DFT results

Ga4Au3AgCa2 (space group P-4m2, #115) by r²SCAN -> plasma frequency 5.38 eV, rms Fermi velocity 7.54 ×10⁵ m/s, resistivity times mean free path 13.3 ×10⁻¹⁶ Ω m², lowest plasma frequency 3.45 eV, highest plasma frequency 6.12 eV, resistivity times mean free path along best axis 10.2 ×10⁻¹⁶ Ω m²
In9Rh4La11 (space group Cmmm, #65) by r²SCAN -> mean Bader charge (La) 1.26 e, mean Bader charge (Rh) -1.41 e, mean Bader charge (In) -0.91 e
MoNbTa2 (space group P4/mmm, #123) by r²SCAN -> bulk modulus 208 GPa
BaZn2F7 (space group P21/c) by r²SCAN -> mean Bader basin volume (Ba) 23.1 Å³, mean Bader basin volume (Zn) 7.8 Å³, mean Bader basin volume (F) 13.2 Å³